Calculations on W on Mo's site in Mo3Si [Pm-3n] (rich limits set by the pure elements or spontaneous vacancies, ignoring other compounds) with PBEsol on r²SCAN geometries (remark: not checked against measurements) yield a heat of solution of bulk tungsten at the Mo-rich limit of 0.34 eV and a heat of solution of bulk tungsten at the Si-rich limit of -0.15 eV.
Calculations on a Ti atom (in Cl3Ti; bonded to 3 Cl, and to 3 O of the surface) of the adsorbed product of the step O-H* + TiCl4 → O-TiCl3* + HCl on hydroxylated (0001) slab of hexagonal La2O3 (OH coverage: 10.0 nm⁻²) (coverage 0.83 per nm²) with HSE06 ΔSCF on r²SCAN+rVV10 geometries (remark: its lab check passed, but had no case like this; one of several forms of this termination; the surface is metastable, as it has a lower form; its calibration, in a metal, may not carry over; the product may have lower forms; a little less sure, as it converged slowly; less sure for a transition metal in a compound) yield a BE(Ti 2p3/2) relative to E_vac of the surface prior to adsorption (single-line experimental calibration) of 461.45 eV.
With rev-vdW-DF2//r²SCAN+rVV10, we obtain for the removal of one surface atom as RuF4(g) on F-adsorbed Ru(10-10) (θ = 13.1 F/nm², initially adsorbate-free surface) (0.92 nm² cell) (remark: not checked against measurements; an upper bound; r2SCAN+rVV10's magnetism here may be an artefact) a lowest removal energy found among the sites, with any ligands supplied by the surface of 4.89 eV.
With B3LYP-D4/C-PCM, we obtain for TS1 for Ga–N bond cleavage in Ga(NH2)2(NH3)-NHGa(NH2)2(NH3) (GaN cluster model) by aqueous HF2⁻ (3 further explicit waters, etchant at 1 mol/L, a path on which the metal first binds the new group; at this point: Ga-F forms) a Ga–N distance to the leaving group of 2.040 angstrom, an imag. freq. (abs. value) of 122 cm⁻¹, an incipient Ga–F bond length of 2.560 angstrom and an angle between the incoming and leaving groups at the reaction center of 94 °.
Calculations on Rh migration by the vacancy mechanism in RuAl [Pm-3m] (on Ru's site, paired with a vacancy of Ru, rich limits set by the pure elements or spontaneous vacancies, ignoring other compounds) with RPBE on r²SCAN geometries (remark: the same calculation in r2SCAN missed its lab check; diffusion in real samples may be far faster) yield a Ru-rich activation energy for diffusion via equilibrium vacancies of 3.66 eV and an Al-rich activation energy for diffusion via equilibrium vacancies of 2.39 eV.
With RPBE//rev-vdW-DF2, we obtain for the surface step Ti(CH3)Cl3* → TiCl3* + CH3* on Si-terminated C54-TiSi2(111) with a preadsorbed Cl coverage of 10.3 nm⁻² (1.36 nm² cell) (remark: the surface itself rearranges; the layer rearranges into a lower form than its reference; it may split as it lands; the layer has a lower arrangement that the search missed; counts from the reactant's rearranged layer; may include a further rebuilding of the surface; the reactant is unbound in this method, so this means little) an activation barrier relative to the adsorbed reactant of 1.28 eV.
Calculations on the reaction Ir(C2H4)2(acac)* → Ir(C2H4)(acac)* + C2H4* on Ir(211) precovered with 4.4 Al per nm² (1.82 nm² cell, acac: acetylacetonate) with RPBE//rev-vdW-DF2 (remark: an adsorbed state may be short-lived; DFT didn't follow the whole path) yield an activation barrier relative to the adsorbed reactant of 0.66 eV.
Calculations on the etch step *InCl + Cl2(g) → *InCl-Cl + Cl (on 1 As), where Cl is shared with In (Cl2 splitting its Cl-Cl bond; once the site has reacted with 1 Cl2) on bare InAs(110) (1.57 nm² cell) with ωB97M-V//r²SCAN+rVV10 (remark: not checked against measurements) yield a product energy with respect to the separated reactants of -2.39 eV.
With HISS, we obtain for near-interface N_O in an a-HfO2/a-InGaZn4O7 stack (0.2 Å into the amorphous InGaZn4O7 from interface 2, at a site bonded to 2 Hf + 1 Zn, Fermi level at the VBM of amorphous InGaZn4O7, against N2 molecules and O2 molecules) (remark: one site in one model; includes a wider rearrangement of the stack; not converged with the cell's size; not checked against measurements) a formation energy, charge state +4 of -6.07 eV and a formation energy, charge state +3 of -3.49 eV.
With r²SCAN on r²SCAN+rVV10 geometries, we obtain for an O atom (in C5H2F5O2; bonded to C, and to Al of the surface; accepting an H bond from O) of reacted hexafluoroacetylacetone (enol) (split into C5H2F5O2 (on Al and N) and F (on Al)) on pristine AlN(10-10) (coverage 1.08 per nm²) (remark: other products may be lower) a ground-state q_Bader(O) of -1.30 e, an atoms-in-molecules (AIM) charge on O with the core vacancy present and its charge counted of -0.76 e and an extra electrons in the adsorbate's Bader volumes with the core hole relative to the ground state (overestimate of charge transfer) of 0.31.
With G0W0@ωB97X-D3(BJ)//ωB97X-D3(BJ), we obtain for gaseous Mn(CO)3 (name: tricarbonylmanganese) (remark: not checked against measurements) a binding energy of occupied level 1, counted from the highest, with levels of like energy grouped of 6.6 eV, a binding energy of occupied level 2, counted from the highest, with levels of like energy grouped of 7.0 eV, a binding energy of occupied level 3, counted from the highest, with levels of like energy grouped of 7.5 eV, a binding energy of occupied level 4, counted from the highest, with levels of like energy grouped of 8.4 eV, a binding energy of occupied level 5, counted from the highest, with levels of like energy grouped of 8.6 eV and a binding energy of occupied level 6, counted from the highest, with levels of like energy grouped of 8.9 eV.
With CCSD(T)//ωB97X-D3(BJ), we obtain for the gas-phase ligand-exchange reaction SiH2I2 + SiCl4 → SiHClI2 + SiHCl3 (remark: not checked against measurements; its basis overbinds saddles with such heavy atoms, so the barrier is probably too low) an enthalpy of the singlet transition state relative to the separated reactants at 298 K of 183.9 kJ/mol.
With r²SCAN on HSE06 geometries, we obtain for the point defect Tc_Ti in antiferrodistortive O3SrTi (charge -1, spin 1, about C2h symmetry, nucleus: O with 2 Ti at 1.92 to 1.98 Å and 3 Sr at 2.74 to 2.78 Å, 4.39 Å from the atom with the most spin, mean of 4 alike) (remark: some of the distortion may be the host's own) an electric quadrupole interaction constant eQV_zz/h of O-17 of -0.85 MHz and an integrated spin magnetization in the atom's Voronoi volume of 0.001 electrons.
With r2SCAN, we obtain for a Zn atom (bonded to 5 O; to 4 O without the defect; 2.62 Å from the defect) at interstitial H (charge -1; as a hydroxyl; nearest metals Zn at 2.5 Å, Zn at 2.6 Å, Zn at 2.6 Å, Zn at 2.6 Å and In at 2.7 Å) in amorphous In-Ga-Zn oxide (In:Ga:Zn = 1:1:2) (remark: not checked against measurements; a learned potential made the glass; it may ionize in a larger cell; metals trap two of the electrons, and in HSE06 such forms are almost never as stable as charge +1; includes a lasting rearrangement of the glass; without the cell's charged background, about 0.2 eV higher per unit of positive charge; with the core hole its sign may differ) an initial-state Zn 1s core-level binding energy shift relative to the Zn average in the defect-free film of -0.75 eV and an initial-state Zn 1s core-level shift (CLS) from the same atom's binding energy in the pristine structure of -0.59 eV.
Calculations on the point defect Ar_i in tetragonal BaO3Ti [P4mm] with r²SCAN with HSE06 band edges (remark: the perfect host is probably unstable at 0 K; a lower state may be missing; the carriers may be the host's own; a further charge may be stable; the guest may have taken a host atom's site) yield a q_max (stable charge states) of 2 e and a minimum stable charge q_min of 0.00 e.
With LDA, we obtain for MoSSe (Se-Mo-S upward) sliding atop MoSSe (S-Mo-Se upward) from AbA BcB to AbA CaC stacking (at +2% biaxial strain, sites lettered from the bottom, anions in capitals) (remark: not checked against measurements; the LDA lacks long-range dispersion) an interlayer BE of 12.78 meV Å⁻².
With HSE06, we obtain for a vacant O site with 2 additional H near the a-HfO2/a-SiO2 interface (model #2) (0.3 Å into the amorphous HfO2 from interface 1) (remark: one site in one model; a lower structure may be missing; the passivant doesn't stay bonded at the defect; includes a wider rearrangement of the stack; an unsure charge correction; not checked against measurements) an E_b (positive = bound) vs. 2 isolated interstitial H atoms 3.9 Å into a-SiO2, E_F at the VBM of a-HfO2 of -0.16 eV.
Calculations on H out-diffusion at the stepped Rh(211) surface (1.4 H atoms/nm², from its most stable site up to 2.15 Å deep to that on the surface) with rev-vdW-DF2 (remark: this method missed its lab check) yield an overall energy barrier without zero-point correction of 0.08 eV, a ZPE correction to the activation energy of 0.05 eV and a kinetic prefactor (300 °C) of 7.5e+12 s⁻¹.
With LAK on r²SCAN geometries, we obtain for an O atom (bonded to 2 Ga and 1 Zn; 2.94 Å from the defect) at an O vacancy (charge +2; the missing O was bonded to 1 In and 2 Ga; nearest metals In at 2.2 Å, Ga at 2.4 Å, Ga at 2.8 Å, Ga at 2.9 Å and Zn at 3.0 Å) in amorphous In-Ga-Zn oxide (In:Ga:Zn = 1:3:2) (remark: such values missed their lab check; a learned potential made the glass) a ¹⁷O quadrupole coupling constant (C_Q) of 4.99 MHz.
With optB88-vdW//rev-vdW-DF2, we obtain for SiH3SiH2SiH2 adsorbed on Si-terminated NiSi2(111) precovered with 15.6 Ni per nm² (1.15 nm² cell) (remark: the same calculation in rev-vdW-DF2 missed its lab check on clean surfaces; an adsorbate has partly split; an adsorbed state may be short-lived) a formation energy relative to SiH4(g) and H2(g) of -3.17 eV.
Calculations on Cl ingress at the Si-terminated (112) face of MoSi2 (tetragonal) (1.2 Cl atoms/nm², from its most stable site up to 2.15 Å deep to that 2.15 to 4.3 Å deep) with r²SCAN+rVV10 on rescaled rev-vdW-DF2 geometries (remark: not checked against measurements; a host atom moved far off its site; metastable, as a structure with a displaced host atom lies over 1 eV lower; the saddle leads to a state with a displaced host atom; not the effective barrier, as the route passes a lower minimum that would trap the atom) yield an E_TS − E_IS without zero-point energy of 1.25 eV.
With r²SCAN+rVV10, we obtain for the reaction Cl* + H* → HCl(g) (recombinative desorption) at two top atoms that face each other across a trough (In-Cl and Sb-H) on InSb (110) surface, otherwise clean (1.80 nm² cell) (remark: not checked against measurements) a reaction energy with products at infinite separation of 0.79 eV, an energy change of reaction up to the adsorbed products of 0.33 eV and an E_des (product) of 0.46 eV.
With r²SCAN ΔSCF on r²SCAN+rVV10 geometries, we obtain for a Cl atom (bonded to Mo, and to Hf of the surface; Cl-Mo 2.60 Å, Cl-surface Hf 2.65 Å) of intact adsorbed MoOCl4 on clean monoclinic HfO2(-111) surface (coverage 0.76 per nm²) (remark: not checked against measurements) a Cl 2p3/2 binding energy minus that of Cl bonded to Mo in gaseous MoOCl4 of -2.03 eV, an initial-state contribution to the Cl 2p3/2 core-level shift relative to Cl bonded to Mo in gas-phase MoOCl4 of -1.13 eV and a final-state relaxation contribution to the Cl 2p3/2 chemical shift from chlorine bonded to molybdenum in the free MoOCl4 molecule of -0.90 eV.
Calculations on the transition state of the gas-phase protolysis Pt(MeCp)(CH3)3 + CH3CH2OH → Pt(CH3CH2O)(MeCp)(CH3)2 + CH4 (singlet path) with ωB97X-D3(BJ) yield an unsigned imaginary frequency ν_i of 1334 cm⁻¹ and a Hirshfeld charge of the first reactant fragment of 0.18 e.
Calculations on Sn at an Ti site in a-Ti35Al15N50 (mean over sites) with r2SCAN (remark: not checked against measurements; a learned potential made the glass) yield an E_f of the substitutional defect relative to bulk Sn and bulk Ti of 4.27 eV.
Calculations on vanadium (V, which isn't a vacancy) on In's site in bixbyite In2O3 [Ia-3] (charge 0, spin 1, on the In site with 6 O at a mean 2.19 Å, about C2 symmetry, nucleus: In with 6 O at 2.14 to 2.23 Å, 3.33 Å from the atom with the most spin, mean of 2 alike) with r²SCAN on HSE06 geometries (remark: the sign means little, as η is near 1) yield a quadrupolar coupling constant C_Q of ¹¹⁵In of 92.0 MHz.
Calculations on the Lu + Hg system (two neutral atoms in free space) (lowest electronic state found, classical scattering by the repulsive part of the potential, Lu striking Hg at rest, by laboratory energy) with scalar-relativistic r²SCAN (remark: not checked against measurements) yield a S_n at 187 eV of 521 eV Å², a S_n at 562 eV of 1020 eV Å², a S_n at 1872 eV of 2040 eV Å² and a S_n at 5617 eV of 3610 eV Å².
Calculations on the Ge_Zr–C_O complex in monoclinic O2Zr (charge +4, at a 3-fold site of O, C1 symmetry, atom: the defect's C, with 2 O, 1 Ge and 1 Zr as neighbours) with r2SCAN yield a largest wavenumber from the one-atom partial Hessian (rest of the lattice frozen) of 1275 cm⁻¹, a middle principal Einstein frequency of the atom with the rest of the lattice held fixed of 1179 cm⁻¹ and a lowest vibrational wavenumber from the single-atom partial Hessian (all other atoms frozen) of 534 cm⁻¹.
Calculations on a vanadium-on-Si substitution in sinoite (N2OSi2) (charge -1, spin 1, about C1 symmetry, nucleus: Si with 1 O at 1.64 Å and 3 N at 1.67 to 1.74 Å, 3.2 Å from the atom with the most spin) with DD-PBE0 on HSE06 geometries (remark: the isotropic part lacks core polarization) yield an isotropic hyperfine constant a(²⁹Si) of -9.87 MHz and an axial spin-dipolar term b of the ²⁹Si A-tensor (A∥ = a_iso + 2b) of -0.79 MHz.
With r2SCAN, we obtain for an O atom (bonded to 3 Ga at 1.81 to 2.03 Å) in a-Ga-Zn-O (cation ratio Ga:Zn = 5:1) (defect-free, quenched sample 4) (remark: such values missed their lab check; a learned potential made the glass) a ¹⁷O quadrupole coupling constant (C_Q) of 5.25 MHz and an electric-field-gradient (EFG) asymmetry η of 0.32.
With PBEsol ΔSCF on r²SCAN geometries, we obtain for the V_O–Ga_Ti complex in rutile O2Ti (charge +1, atom: Ga with 5 O at 1.86 to 1.97 Å, part of the defect) (remark: such values missed their lab check, which had only other elements) a Ga 2p core-level shift with respect to Ga_Ti in the -1 charge state of 0.27 eV.
With PBEsol, we obtain for the F–vacancy pair moving on the N sublattice in cubic BN (path: the lowest for long-range travel, charge +3) (remark: the pair may not be bound; not checked against measurements) a diffusion barrier of 5.79 eV.